Simulation summary

TPSS gives tetragonal YNbO4 (yttrium niobate) in P-4m2, no. 115 (remark: doubtful) a direction-averaged hole mass m_h (harmonic mean) of 1.380 m₀.
PBEsol gives monoclinic Sc2MgGeO6 in P21/c, no. 14 (at 10 GPa) a direction-averaged hole mass m_h (harmonic mean) of 1.225 m₀.
PBEsol predicts that In3AlGa2P6 in P31m (-2% biaxial strain in the (0001) plane) has a direction-averaged hole mass m_h (harmonic mean) of 0.253 m₀, a strain energy per atom of 9.267 meV per atom and an avg. in-plane stress (+ = tension) of -3.371 GPa.
PBE gives rhombohedral AlInO3 in R-3, no. 148 a direction-averaged hole mass m_h (harmonic mean) of 1.944 m₀.